| Crystal | Symmetry | Case | Functional | Electron-phonon coupling λ |
|---|---|---|---|---|
| η-Hf3N2 | - | - | linear response in r2SCAN | 0.32 |
| NbZrC2 | C2/m, no. 12 | spin-orbit: if heavy | linear response in r2SCAN | 0.62 |
| Cu4Ca3Si4 | Immm, no. 71 | - | linear response in r2SCAN | 0.43 |
| Y3Se2S2 | C2/m, no. 12 | - | linear response in r2SCAN | 0.26 |